At the r²SCAN and r²SCAN+rVV10 level, Mg2P2Se6 [C2/m, No. 12] shows a maximum polar-mode LO frequency ωLO of 459 cm⁻¹.

According to r2SCAN meta-GGA, In2Sn3S7 [P21/m, No. 11] has a maximum polar-mode LO frequency ωLO of 320 cm⁻¹.